Calculated properties

Formula; Space group; Functional; States at the Fermi level per eV per atom of its element (Ir 5d); States at the Fermi level per eV per atom of its element (B 2p)
Mg2Ir2B; Immm; r2SCAN; 0.23; 0.11